Computed values

When FeN₂Se₂ (C2/m) is calculated with r2SCAN + SOC, the anisotropy field is 4.6 T and the upper limit of the energy product is 9 kJ/m³. We ran r2SCAN + SOC on NiCo₅ (Amm2) and found that its anisotropy field is 1.0 T.